## PbSeO4 (P21/c), neutral Pb vacancy, 24-atom cell, from the pure elements
GGA-PBEsol results
formation energy: 6.23 eV